Calculated properties

With HSE06 ΔSCF on r2SCAN geometries, we obtain for a Ga atom (neighbours O at 1.83, 1.84 and 1.91 Å; H at 1.55 Å; nearest metal Ga at 2.98 Å; 1.55 Å from the defect) at interstitial H (charge -1; as H on metal; nearest metals Ga at 1.6 Å, Zn at 2.2 Å, Zn at 2.8 Å, Ga at 2.9 Å and Ga at 3.0 Å) in amorphous Ga-Zn oxide (Ga:Zn = 5:1) (remark: not checked against measurements; a learned potential made the glass; usually not the lowest form at this charge; without the cell's charged background, about 0.2 eV higher per unit of positive charge) a Ga 2p BE shift vs. mean Ga BE of the defect-free film of -0.07 eV.